SCAN predicts that Si₂Ge₃C₃ in R3m has an energy of formation of 0.47 eV/atom.